{"formula": "Rb2CaEuP2", "sg": "P-4m2", "xc": "r²SCAN+rVV10", "band centre from the valence band top (filled shells, P 3p) [eV]": -2.26}
{"formula": "monoclinic KYCuBr5", "sg": "C2/c", "xc": "r²SCAN+rVV10", "band centre from the valence band top (filled shells, Br 4p) [eV]": -3.25}
{"formula": "trigonal Cs3TlCa2Br9", "sg": "P-3m1", "xc": "r²SCAN+rVV10", "band centre from the valence band top (filled shells, Br 4p) [eV]": -2.25}
{"formula": "trigonal KSrInCl6", "sg": "P-31c", "xc": "r²SCAN+rVV10", "band centre from the valence band top (filled shells, Cl 3p) [eV]": -0.92}